Computed values

With r2SCAN+U, we obtain for AcMn$_2$O$_6$ (P$\bar{3}$1m, trigonal) a modulus of the Mn atomic spin moment with SO coupling of 2.47 Bohr magnetons and a net spin magnetic moment including spin–orbit interaction of 5.02 μB per formula unit.

With r²SCAN, we obtain for RhPt$_9$Ga$_2$ (P4/mmm, tetragonal) a modulus of the Rh atomic spin moment with SO coupling of 0.85 Bohr magnetons.

With r²SCAN, we obtain for BiPuO$_4$ (I4$_1$/amd, tetragonal) a modulus of the Pu atomic spin moment with SO coupling of 3.03 Bohr magnetons and a net spin magnetic moment including spin–orbit interaction of 2.87 μB per formula unit.

Calculations on Mn$_2$TaTe$_3$ (P2$_1$/m, monoclinic) with r2SCAN+rVV10 yield a modulus of the Ta atomic spin moment with SO coupling of 0.73 Bohr magnetons.

Calculations on Ca2MnIr4Si3 (P-4m2) with r²SCAN yield a modulus of the Mn atomic spin moment with SO coupling of 3.49 Bohr magnetons.

Calculations on UNpO5 (C2/c) with r²SCAN yield a modulus of the U atomic spin moment with SO coupling of 0.71 Bohr magnetons and a modulus of the Np atomic spin moment with SO coupling of 1.64 Bohr magnetons.

With r²SCAN, we obtain for calcium neptunate (C2/m, monoclinic) a modulus of the Np atomic spin moment with SO coupling of 0.87 Bohr magnetons and a net spin magnetic moment including spin–orbit interaction of 0.93 μB per formula unit.

Calculations on TaV$_2$Co$_5$ (I4/mmm, tetragonal) with r²SCAN yield a modulus of the V atomic spin moment with SO coupling of 0.55 Bohr magnetons and a net spin magnetic moment including spin–orbit interaction of 8.15 μB per formula unit.

With r²SCAN, we obtain for TiMnPt$_{14}$ (P4/mmm, tetragonal) a modulus of the Mn atomic spin moment with SO coupling of 4.02 Bohr magnetons.

Calculations on Gd$_2$Te$_4$SO$_{14}$ (P$\bar{1}$, triclinic) with r²SCAN yield a modulus of the Gd atomic spin moment with SO coupling of 6.83 Bohr magnetons.

Calculations on Tl2InNpI6 (R3) with r2SCAN+U yield a modulus of the Np atomic spin moment with SO coupling of 3.74 Bohr magnetons and a net spin magnetic moment including spin–orbit interaction of 3.89 μB per formula unit.

Calculations on Cs$_3$Ce$_2$NpTe$_6$ (C2/m, monoclinic) with r2SCAN+rVV10 yield a modulus of the Ce atomic spin moment with SO coupling of 1.03 Bohr magnetons and a modulus of the Np atomic spin moment with SO coupling of 3.71 Bohr magnetons.

With r2SCAN+U, we obtain for rhombohedral Li2MnWO6 (R3, No. 146) a modulus of the Mn atomic spin moment with SO coupling of 2.53 Bohr magnetons.

Calculations on PbCrAsO$_6$ (P312, trigonal) with r2SCAN+U yield a modulus of the Cr atomic spin moment with SO coupling of 1.15 Bohr magnetons.

Calculations on Tl$_2$Cu(SeO$_3$)$_2$ (C2/m, monoclinic) with r2SCAN+U+rVV10 yield a modulus of the Cu atomic spin moment with SO coupling of 0.66 Bohr magnetons.

Calculations on Tl2ReI4Cl2 (C2/m) with r2SCAN+rVV10 yield a modulus of the Re atomic spin moment with SO coupling of 1.69 Bohr magnetons.